{"formula": "barium protactinium molybdenum oxide (BaPaMoO6)", "sg": "P-31c", "xc": "HSE06", "computed lowest direct bandgap [eV]": 1.63}
{"formula": "Na4LiBr5", "sg": "R-3m", "xc": "HSE06", "computed lowest direct bandgap [eV]": 5.58, "computed E_g (with SOC) [eV]": 5.40, "computed smallest direct gap including spin–orbit coupling (SOC) [eV]": 5.40}
{"formula": "RbGa(SeO3)(SeO4)", "sg": "R-3m", "xc": "r2SCAN", "computed lowest direct bandgap [eV]": 3.25}
{"formula": "C3H5ClN4O4", "sg": "P21/c", "xc": "HSE06", "computed lowest direct bandgap [eV]": 3.26, "computed E_g (with SOC) [eV]": 3.26}
{"formula": "sodium lead indium fluoride (NaPbInF6)", "sg": "P42nm", "xc": "HSE06", "computed lowest direct bandgap [eV]": 6.05, "computed E_g (with SOC) [eV]": 5.64, "computed smallest direct gap including spin–orbit coupling (SOC) [eV]": 5.65}
{"formula": "Sr2NbN3", "sg": "Cmc21", "xc": "HSE06", "computed lowest direct bandgap [eV]": 3.55, "computed E_g (with SOC) [eV]": 3.41}
{"formula": "C20H8N2S4", "sg": "P21/c", "xc": "r2SCAN+rVV10", "computed lowest direct bandgap [eV]": 2.01}
{"formula": "thallium nickel vanadium bromide (TlNiVBr6)", "sg": "C2", "xc": "HSE06", "computed lowest direct bandgap [eV]": 2.21, "computed E_g (with SOC) [eV]": 2.11}
{"formula": "Rb2Ba(SeO3)2", "sg": "R-3m", "xc": "HSE06", "computed lowest direct bandgap [eV]": 5.25, "computed E_g (with SOC) [eV]": 5.23}
{"formula": "HgF2", "sg": "Fm-3m", "xc": "HSE06", "computed lowest direct bandgap [eV]": 2.90, "computed E_g (with SOC) [eV]": 2.48, "computed smallest direct gap including spin–orbit coupling (SOC) [eV]": 2.48}
{"formula": "Na3Co(AsO4)(CO3)", "sg": "P21", "xc": "HSE06", "computed lowest direct bandgap [eV]": 4.59}
{"formula": "yttrium scandium indium sulfide (Y2ScInS6)", "sg": "R3", "xc": "HSE06", "computed lowest direct bandgap [eV]": 2.93, "computed E_g (with SOC) [eV]": 2.62}
{"formula": "strontium antimonide (Sr2Sb)", "sg": "P4/nmm", "xc": "HSE06", "computed lowest direct bandgap [eV]": 0.69}
{"formula": "nickel manganese iodide (NiMnI4)", "sg": "R-3m", "xc": "HSE06", "computed lowest direct bandgap [eV]": 2.40, "computed E_g (with SOC) [eV]": 1.92}
{"formula": "baghdadite (Ca3ZrSi2O9)", "xc": "r2SCAN", "computed lowest direct bandgap [eV]": 5.28}
{"formula": "fluor-topaz (Al2SiO4F2)", "xc": "HSE06", "computed lowest direct bandgap [eV]": 8.08, "computed E_g (with SOC) [eV]": 8.08}
{"formula": "strontium calcium zinc fluoride (SrCaZnF6)", "sg": "P-31c", "xc": "HSE06", "computed lowest direct bandgap [eV]": 7.79, "computed E_g (with SOC) [eV]": 7.78}
{"formula": "cesium manganese titanium bromide (CsMnTiBr6)", "sg": "C2", "xc": "HSE06", "computed lowest direct bandgap [eV]": 2.61}
{"formula": "barium palladium oxide (BaPdO2)", "sg": "Cmcm", "xc": "HSE06", "computed lowest direct bandgap [eV]": 2.61, "computed E_g (with SOC) [eV]": 2.42}
{"formula": "MgHSe", "sg": "C2/m", "xc": "HSE06", "computed lowest direct bandgap [eV]": 4.20, "computed E_g (with SOC) [eV]": 4.12}
{"formula": "BaCo2(PO4)2", "sg": "R-3", "xc": "HSE06", "computed lowest direct bandgap [eV]": 4.29}
{"formula": "francium actinium silver chloride (Fr2AcAgCl6)", "sg": "Fm-3m", "xc": "HSE06", "computed lowest direct bandgap [eV]": 5.28, "computed E_g (with SOC) [eV]": 4.57, "computed smallest direct gap including spin–orbit coupling (SOC) [eV]": 5.24}
{"formula": "KPt2Te3", "sg": "R-3m", "xc": "HSE06", "computed lowest direct bandgap [eV]": 0.86, "computed E_g (with SOC) [eV]": 0.69, "computed smallest direct gap including spin–orbit coupling (SOC) [eV]": 0.69}
{"formula": "C3H12B5NO10", "sg": "P-1", "xc": "HSE06", "computed lowest direct bandgap [eV]": 8.05, "computed E_g (with SOC) [eV]": 8.00}